Computed values

Calculations on SiC (polytype 4H, P63mc) with 7.6×10²⁰ cm⁻³ of Zn impurities at 1.56% occupancy of the Si sublattice (charge-neutral periodic doping, hexagonal site bonded to 4 carbon atoms, cell fixed to the undoped r2SCAN lattice, dopant site symmetry 3m, no spin-orbit interaction) with r2SCAN (remark: not checked against measurements; another form is close in energy, and other methods may prefer it) yield a shift of the conduction band edge on doping (aligned at the host's cores) of 0.072 eV, a spectral weight kept by the conduction band edge of 98 %, a share of the conduction band edge on Zn of 0.5 % and a spin splitting of the conduction band edge (minority minus majority) of 0.014 eV.